Calculated properties

CaAg₂Se₂ (P3̄m1), Bi-on-Ca substitution, on 1 of 6 sublattice sites; hybrid DFT (HSE06); theoretical maximum gap around the Fermi energy 1.707 eV; theoretical energy gap between occupied and unoccupied states 0.000 eV
InAl4P4Sb (R3m); rev-vdW-DF2; theoretical maximum gap around the Fermi energy 0.323 eV; theoretical energy gap between occupied and unoccupied states 0.323 eV
Ga₄Al₂P₃As₃ (Pm), Sn-on-Al substitution (next to 2 As and 2 P), on 1 of 4 sublattice sites; DFT (LDA); theoretical maximum gap around the Fermi energy 0.619 eV; theoretical energy gap between occupied and unoccupied states 0.000 eV
wurtz-stannite Cu₂CdSiS₄; HSE03; theoretical maximum gap around the Fermi energy 2.128 eV; theoretical energy gap between occupied and unoccupied states 2.128 eV [observed: band gap = 2.45 eV (wurtz-stannite, 300 K, indirect)]
C4A3 (I4̄3m), Ti-on-Al substitution, on 1 of 12 sublattice sites; LAK; theoretical maximum gap around the Fermi energy 4.304 eV; theoretical energy gap between occupied and unoccupied states 0.000 eV
MnBiNbO₅ (P1), Cd-on-Bi substitution, on 1 of 4 sublattice sites; WC; theoretical maximum gap around the Fermi energy 0.660 eV; theoretical energy gap between occupied and unoccupied states 0.660 eV
lead titanium oxide (P2₁/m), Bi-on-Pb substitution, on 1 of 6 sublattice sites; DFT (PBEsol); theoretical maximum gap around the Fermi energy 2.375 eV; theoretical energy gap between occupied and unoccupied states 0.108 eV
wurtzite carborundum, Pb-on-Si substitution, x_Pb = 4.17%; DSH; theoretical maximum gap around the Fermi energy 3.501 eV; theoretical energy gap between occupied and unoccupied states 3.501 eV [observed: undoped SiC (2H, P63mc): band gap = 3.3 eV (indirect)]
HfZr2Ni4Bi4 (Fmm2), neutral Bi vacancy (8-fold site), 33-atom cell; HISS (remark: doubtful); theoretical maximum gap around the Fermi energy 0.290 eV
beta-zinc molybdenum oxide, Pd-on-Zn substitution, on 1 of 4 sublattice sites; DFT (PBEsol) (remark: doubtful: the moment doesn't fit the electron count, so bands are partly filled on this k-mesh); theoretical maximum gap around the Fermi energy 0.458 eV; theoretical energy gap between occupied and unoccupied states 0.000 eV [observed: undoped ZnMoO4 (wolframite, P2/c): band gap = 3.22 eV]
KNaZn3O4 (Cm); hybrid DFT (HSE06); theoretical maximum gap around the Fermi energy 2.861 eV; theoretical energy gap between occupied and unoccupied states 2.861 eV
RbCuO (I4/mmm), Ra-on-Rb substitution, on 1 of 12 sublattice sites; DFT (LDA); theoretical maximum gap around the Fermi energy 0.969 eV; theoretical energy gap between occupied and unoccupied states 0.000 eV
CaAgAsO4 (Cmcm), neutral O vacancy (site 2 of 2), 28-atom cell; hybrid DFT (HSE06); theoretical maximum gap around the Fermi energy 3.338 eV; theoretical energy gap between occupied and unoccupied states 3.338 eV
Cd₅ZnS₆ (Pm), In-on-Cd substitution (site 1 of 5), on 1 of 20 sublattice sites; AK13; theoretical maximum gap around the Fermi energy 2.418 eV; theoretical energy gap between occupied and unoccupied states 0.000 eV
chalcopyrite copper aluminium disulphide (I4̄2d), Se-on-Al substitution, on 1 of 8 sublattice sites; hybrid DFT (HSE06) (remark: doubtful: a hybrid seldom loses a moment, so this one has probably kept a false state from its start); theoretical maximum gap around the Fermi energy 1.333 eV; theoretical energy gap between occupied and unoccupied states 0.000 eV; total magnetization of the cell 0.000 μ_B; largest local spin magnetic moment μ_spin 0.000 μ_B [observed: undoped CuAlS2 (chalcopyrite, I-42d): band gap = 3.49 eV]
scandium(III) iodide, nanosheet; hybrid DFT (HSE06); theoretical maximum gap around the Fermi energy 3.352 eV; theoretical energy gap between occupied and unoccupied states 3.352 eV
Rb₂PdH₄ (P4₂/mnm), Sb-on-Pd substitution, on 1 of 8 sublattice sites; DFT (PBEsol); theoretical maximum gap around the Fermi energy 1.561 eV; theoretical energy gap between occupied and unoccupied states 0.367 eV
Cs₂Na₃LiAs₂ (Pm), Pb-on-Na substitution (next to 3 As, 1 Li and 2 Na), on 1 of 12 sublattice sites; hybrid DFT (HSE06) (remark: doubtful: the moment doesn't fit the electron count, so bands are partly filled on this k-mesh); theoretical maximum gap around the Fermi energy 0.696 eV; theoretical energy gap between occupied and unoccupied states 0.000 eV; total magnetization of the cell 0.750 μ_B; largest local spin magnetic moment μ_spin 0.141 μ_B
RbMnO2 (P-1), neutral O vacancy (site 6 of 6), 24-atom cell; DD-r2SCANH (remark: not the ground state; doubtful: the run may have ended in a false, metastable or unconverged electronic or spin state); theoretical maximum gap around the Fermi energy 2.394 eV; theoretical energy gap between occupied and unoccupied states 2.394 eV
NaSr₂InBr₆ (R3), neutral Sr-site vacancy (site 2 of 2), 30-atom supercell; DSH (remark: doubtful); theoretical maximum gap around the Fermi energy 2.398 eV
ordered W₀.₈Mo₀.₂S₂ (R3m), As-on-S substitution (site 5 of 10), on 1 of 30 sublattice sites; optPBE-vdW; theoretical maximum gap around the Fermi energy 0.621 eV; theoretical energy gap between occupied and unoccupied states 0.000 eV
V₂Pt₂S₃Se₅ (P1), Sb-on-vanadium substitution (next to 3 S and 3 Se), on 1 of 4 sublattice sites; hybrid DFT (HSE06); theoretical maximum gap around the Fermi energy 0.500 eV; theoretical energy gap between occupied and unoccupied states 0.500 eV; total magnetization of the cell 4 μ_B; largest local spin magnetic moment μ_spin 1.860 μ_B
zircon (ZrSiO₄), B-on-Si substitution, on 1 of 8 sublattice sites; DFT (LDA); theoretical maximum gap around the Fermi energy 4.285 eV; theoretical energy gap between occupied and unoccupied states 0.120 eV [observed: undoped ZrSiO4 (body-centred tetragonal, I41/amd): band gap = 6.5 eV (approximate)]
wurtzstannite copper zinc tin sulphide, Pb-on-Sn substitution, on 1 of 4 sublattice sites; PBE0 (remark: doubtful); theoretical maximum gap around the Fermi energy 1.269 eV
BeZn3S4 (P-43m); GW (G₀W₀@HSE06); theoretical maximum gap around the Fermi energy 4.513 eV; theoretical energy gap between occupied and unoccupied states 4.513 eV
CdHg2S3 (C2), Bi substituting for Hg, 1 in 8; vdW-DF-C09; theoretical maximum gap around the Fermi energy 0.812 eV; theoretical energy gap between occupied and unoccupied states 0.000 eV
Bi₂Se₃O₁₀ (C2/c), In-on-Bi substitution, on 1 of 4 sublattice sites; hybrid DFT (HSE06); theoretical maximum gap around the Fermi energy 4.593 eV; theoretical energy gap between occupied and unoccupied states 4.593 eV
K2NiF4-type calcium orthosilicate (I4/mmm), Sc-on-Ca substitution, on 1 of 18 sublattice sites; r2SCAN0; theoretical maximum gap around the Fermi energy 4.558 eV; theoretical energy gap between occupied and unoccupied states 2.551 eV; total magnetization of the cell 1 μ_B; largest local spin magnetic moment μ_spin 0.611 μ_B
calcium monoaluminate (P2₁/m), Ag-on-Al substitution (site 2 of 2), on 1 of 8 sublattice sites; DFT (LDA); theoretical maximum gap around the Fermi energy 2.968 eV; theoretical energy gap between occupied and unoccupied states 0.737 eV
chalcopyrite silver aluminum ditelluride, Ni-on-Ag substitution, on 1 of 8 sublattice sites; hybrid DFT (HSE06); theoretical maximum gap around the Fermi energy 2.095 eV; theoretical energy gap between occupied and unoccupied states 2.095 eV; total magnetization of the cell 1 μ_B; largest local spin magnetic moment μ_spin 0.953 μ_B [observed: undoped AgAlTe2 (I-42d): band gap = 2.27 eV]
Y₂InAlN₄ (Pm); hybrid DFT (HSE06); theoretical maximum gap around the Fermi energy 2.006 eV; theoretical energy gap between occupied and unoccupied states 2.006 eV
Ga₇AlSe₇S (P3m1), Hg-on-Ga substitution (site 4 of 7), on 1 of 21 sublattice sites; PBEsol+D3; theoretical maximum gap around the Fermi energy 0.681 eV; theoretical energy gap between occupied and unoccupied states 0.000 eV